Computed values

Ag6Al (space group No. 12), Pt_Ag (next to 11 Ag and 1 Al), site fraction 1/24; r2SCAN; substitution energy E_sub -0.45 eV
CsRbCd2Sb2 (space group No. 99), Si_Sb (site 1 of 2), site fraction 1/8; vdW-DF2 (remark: doubtful: it includes the strain energy of another functional's geometry); substitution energy E_sub 1.50 eV
La2Au3AgSi4 (space group P-4m2), In substituting for Au (5-fold site), 1 in 12; HSE06; substitution energy E_sub 1.39 eV
Ta3W2 (space group I4/mmm), Re substituting for W, 1 in 10; rev-vdW-DF2 (remark: doubtful: it includes the strain energy of another functional's geometry); substitution energy E_sub -0.85 eV
Ag2In5 (space group I4/mmm), Al substituting for In (site 2 of 3), 1 in 25; LDA (remark: doubtful: it includes the strain energy of another functional's geometry); substitution energy E_sub 0.16 eV
KSrNb2O6 (space group No. 65), Se_O (site 2 of 2), site fraction 1/18; SevenNet-0 (machine-learned potential); substitution energy E_sub 4.39 eV
Cu3TeS3F (space group No. 160), Se_Te, site fraction 1/4; PBEsol; substitution energy E_sub 0.19 eV
Y2IrGa3 (space group P63/mmc), Si substituting for Ga, 1 in 18; HSE06 (remark: doubtful: it includes the strain energy of another functional's geometry); substitution energy E_sub 0.42 eV
Ru2Ir9Co (space group No. 123), Rh_Co, site fraction 1/4; PBEsol; substitution energy E_sub -0.18 eV
Pd5Se2 (space group P-1), S substituting for Se, 1 in 8; optB88-vdW (remark: doubtful: it includes the strain energy of another functional's geometry); substitution energy E_sub -0.29 eV
elemental silicon (Si) (space group No. 206), Bi_Si, site fraction 1/64; LDA (remark: doubtful: it includes the strain energy of another functional's geometry); substitution energy E_sub 1.37 eV
Ti2MnIr2CoAl2 (space group No. 115), Re_Mn, site fraction 1/4; r2SCAN (remark: doubtful); substitution energy E_sub 0.24 eV
copper germanium telluride (Cu2GeTe3) (space group No. 9), Ga_Ge, site fraction 1/6; PBEsol; substitution energy E_sub -0.86 eV
Ga2Al2AsSb3 (space group No. 6), S_As (next to 1 Al and 3 Ga), site fraction 1/4; PET-OMat-S+D3(BJ) (machine-learned potential); substitution energy E_sub -0.28 eV
YRh7 (space group Fm-3m), Cu substituting for Rh (next to 12 Rh), 1 in 28; MACE-MPA-0 (machine-learned potential); substitution energy E_sub 0.65 eV
Hf4Ir3Cu (space group No. 25), Zn_Cu, site fraction 1/4; r²SCAN+rVV10 (remark: doubtful: it includes the strain energy of another functional's geometry); substitution energy E_sub -0.04 eV
W3ReSSe7 (space group P1), Mo substituting for W (next to 2 S and 4 Se), 1 in 6; SCAN+rVV10 (remark: doubtful: it includes the strain energy of another functional's geometry); substitution energy E_sub -0.65 eV
Ta2Si (space group I4/mcm), Ti substituting for Si, 1 in 8; r2SCAN; substitution energy E_sub 3.15 eV
NbW4CN4 (space group No. 156), O_N (site 2 of 4), site fraction 1/16; r2SCAN; substitution energy E_sub -0.63 eV
SrBiO2Br (space group No. 11), Ti_Bi, site fraction 1/6; PBEsol; substitution energy E_sub -2.78 eV
A15 Ta3Au (space group No. 223), Ru_Au, site fraction 1/8; rev-vdW-DF2 (remark: doubtful: it includes the strain energy of another functional's geometry); substitution energy E_sub -1.03 eV
Ba2YPd3Sb4 (space group No. 21), Pb_Sb (site 2 of 3), site fraction 1/12; PET-OMat-S (machine-learned potential); substitution energy E_sub 0.60 eV
ordered Mg0.5Cd0.5Te (space group No. 8), Sb_Cd (site 1 of 2), site fraction 1/12; r²SCAN+rVV10 (remark: doubtful: it includes the strain energy of another functional's geometry); substitution energy E_sub 2.47 eV
Ta2WMoSe8 (space group No. 156), S_Se (site 1 of 8), site fraction 1/24; r²SCAN+SOC (remark: doubtful: it includes the strain energy of another functional's geometry); substitution energy E_sub -0.50 eV
Fe3Pt5 (space group No. 10), Al_Fe (next to 2 Fe and 10 Pt), site fraction 1/12; r2SCAN; substitution energy E_sub -1.57 eV
MgAg2GaF7 weberite, Br_F (next to 1 Ga), site fraction 1/28; r2SCAN; substitution energy E_sub 2.17 eV
In3Al3PAs5 (space group P1), Sn substituting for P, 1 in 4; WC (remark: doubtful: it includes the strain energy of another functional's geometry); substitution energy E_sub 1.83 eV
Mg2Pb3S3Se2 (space group No. 12), As_S (next to 3 Mg and 3 Pb), site fraction 1/9; PET-OMAD-S (machine-learned potential); substitution energy E_sub 1.81 eV
Mg2HfPd9 (space group P4/mmm), In substituting for Mg, 1 in 4; PET-MAD-S 1.6 (machine-learned potential); substitution energy E_sub -0.03 eV
ZrMo2B4 (space group No. 12), Ta_Mo, site fraction 1/10; r²SCAN+SOC; substitution energy E_sub -0.95 eV
Heusler GdPd2In, Y_Gd, site fraction 1/8; r2SCAN; substitution energy E_sub -0.27 eV
WMoSe3Te (space group No. 164), Bi_Te, site fraction 1/8; vdW-DF-cx (remark: doubtful: it includes the strain energy of another functional's geometry); substitution energy E_sub 1.45 eV